fluorinated monoclinic HfO2(001), with 7.6 bridging F per nm², intact adsorbed HCOOH, coverage 0.95 per nm² | r²SCAN on r²SCAN+rVV10 geometries (remark: one of several forms of this termination; the surface is metastable, as it has a lower form) | shift of the vacuum level by the adsorbate (relative to the adsorbate-free surface): -0.51 eV